First-principles data

CaCdS2O8 (space group Amm2, orthorhombic)
functional: HSE06@PBE
calculated band gap Eg: 5.51 eV

(110) Heusler TiRu2Al surface, 4.3 Å thick film
functional: GGA-PBEsol
average DOS within approximately ±0.2 eV of the Fermi level: 1.127 states/eV per atom